Computed values

Ta₃FeAl₂C (Fd3̄m) by r2SCAN meta-GGA => 5d-projected local density of states at the Fermi level per eV per tantalum atom 0.25, 3d-projected local density of states at the Fermi level per eV per iron atom 0.58, 3p-projected local density of states at the Fermi level per eV per aluminum atom 0.068, 2p-projected local density of states at the Fermi level per eV per carbon atom 0.067
La₂Pt₃AgGe₄ (P4̄m2) by r2SCAN meta-GGA => 5d-projected local density of states at the Fermi level per eV per lanthanum atom 0.60, 4f-projected local density of states at the Fermi level per eV per lanthanum atom 0.11, 5d-projected local density of states at the Fermi level per eV per platinum atom 0.30, 4d-projected local density of states at the Fermi level per eV per silver atom 0.088, 4s-projected local density of states at the Fermi level per eV per germanium atom 0.074, 4p-projected local density of states at the Fermi level per eV per germanium atom 0.37
U₂Ni₂In (P4/mbm) by r2SCAN meta-GGA => 6d-projected local density of states at the Fermi level per eV per uranium atom 0.45, 5f-projected local density of states at the Fermi level per eV per uranium atom 1.28, 3d-projected local density of states at the Fermi level per eV per nickel atom 0.22, 5s-projected local density of states at the Fermi level per eV per indium atom 0.024, 5p-projected local density of states at the Fermi level per eV per indium atom 0.25
Ru₄Ga₃Ge (Pmmm) by r2SCAN meta-GGA => 4d-projected local density of states at the Fermi level per eV per ruthenium atom 1.35, 4s-projected local density of states at the Fermi level per eV per gallium atom 0.034, 4p-projected local density of states at the Fermi level per eV per gallium atom 0.12, 4s-projected local density of states at the Fermi level per eV per germanium atom 0.044, 4p-projected local density of states at the Fermi level per eV per germanium atom 0.11